Simulation summary

1. non-crystalline SiCN hydrogenated to 39 at.% H (cell formula Si36N22C28H54), one H2O molecule: transition-state theory on rev-vdW-DF2 on r2SCAN+rVV10 geometries (remark: not checked against measurements; the glass is a bond-switching model; may hold only below about 10^3 Pa; for the intact gas, which may also react with the glass; uncertain by an order of magnitude or more; a real film may be far more permeable) lg P at 25 °C (permeability P in mol/(m·s·Pa), dilute permeant, median over 5 cells) -17.8
2. amorphous silicon oxycarbide with 9% C and no H (modelled as Si42C10O64), one Cl2 molecule, at one cell's bottleneck, in a ring of 12 Si, 2 C and 10 O atoms, centred 2.88 Å from the nearest atom of the undisturbed glass, closest contact Cl to O 2.93 Å: transition-state theory on r2SCAN+rVV10 (remark: not checked against measurements; the glass is a bond-switching model; may hold only below about 10^2 Pa; for the intact gas, which may also react with the glass; the top is approximate, as no saddle converged; uncertain by an order of magnitude or more; a real film may be far more permeable) common logarithm of that cell's permeation coefficient in mol/(m s Pa) for a dilute gas at 25 °C -13.1
3. low-k organosilicate glass (SiCOH) with a 2:3 CH3:Si ratio (Si27C18O45H54 supercell), one H2O molecule, diffusion bottleneck in a single cell, its center 2 Å from the closest atom of the guest-free glass, closest contact d(H···H) = 2.08 Å: transition-state theory on r2SCAN+rVV10 (remark: not checked against measurements; the glass is a bond-switching model; a lower path may be missing; uncertain by an order of magnitude or more; a real film may be far more permeable) common logarithm of that cell's permeation coefficient in mol/(m s Pa) for a dilute gas at 200 °C -14.0, common logarithm of that cell's permeation coefficient in mol/(m s Pa) for a dilute gas at 400 °C -14.0
4. a-SiBCN (8 at.% H, Si28B24N54C8H10 supercell), one CH4 molecule: transition-state theory on r2SCAN on r2SCAN+rVV10 geometries (remark: not checked against measurements; the glass is a bond-switching model; may hold only below about 10^5 Pa; for the intact gas, which may also react with the glass; uncertain by an order of magnitude or more; a real film may be far more permeable) lg P at 25 °C (permeability P in mol/(m·s·Pa), dilute permeant, median over 5 cells) -55.9
5. OSG network (SiCOH) of composition Si30C10O55H30 with a third as many CH3 groups as silicon atoms, one Cl2 molecule: transition-state theory on PBE0-D3(BJ) on r2SCAN+rVV10 geometries (remark: not checked against measurements; the glass is a bond-switching model; may hold only below about 10^4 Pa; uncertain by an order of magnitude or more; a real film may be far more permeable; in some cells a lower path may be missing, or the top is approximate, as no saddle converged) lg P at 25 °C (permeability P in mol/(m·s·Pa), dilute permeant, median over 5 cells) -24.6
6. glassy SiO2, one HF molecule: transition-state theory on PBE0-D3(BJ) on r2SCAN+rVV10 geometries (remark: not checked against measurements; a learned potential made the glass; uncertain by an order of magnitude or more; a real film may be far more permeable; in some cells a lower path may be missing, or one of the path's saddles is unconfirmed, so the barrier may be too low) lg P at 200 °C (permeability P in mol/(m·s·Pa), dilute permeant, median over 5 cells) -16.8, lg P at 400 °C (permeability P in mol/(m·s·Pa), dilute permeant, median over 5 cells) -16.2, lg P at 900 °C (permeability P in mol/(m·s·Pa), dilute permeant, median over 5 cells) -15.5
7. P-doped amorphous SiO2 (PSG) with eight Si atoms for every P atom (simulation cell Si32P4O74), one N2 molecule: transition-state theory on r2SCAN+rVV10 (remark: not checked against measurements; the glass is a bond-switching model; uncertain by an order of magnitude or more; a real film may be far more permeable) lg P at 25 °C (permeability P in mol/(m·s·Pa), dilute permeant, median over 5 cells) -29.6, lg P at 200 °C (permeability P in mol/(m·s·Pa), dilute permeant, median over 5 cells) -24.3, lg P at 400 °C (permeability P in mol/(m·s·Pa), dilute permeant, median over 5 cells) -21.5, lg P at 900 °C (permeability P in mol/(m·s·Pa), dilute permeant, median over 5 cells) -18.6
8. hydrogenated amorphous carbon (a-C:H, 36 at.% H, C96H54 cell), one Kr atom, passing through the 21-membered carbon ring at one cell's bottleneck, centered 1.72 Å from the nearest atom of the glass before gas insertion, closest approach Kr to H 2.11 Å: transition-state theory on r2SCAN+rVV10 (remark: not checked against measurements; the glass is a bond-switching model; uncertain by an order of magnitude or more; a real film may be far more permeable) common logarithm of that cell's permeation coefficient in mol/(m s Pa) for a dilute gas at 25 °C -62.8, common logarithm of that cell's permeation coefficient in mol/(m s Pa) for a dilute gas at 200 °C -44.8, common logarithm of that cell's permeation coefficient in mol/(m s Pa) for a dilute gas at 400 °C -35.7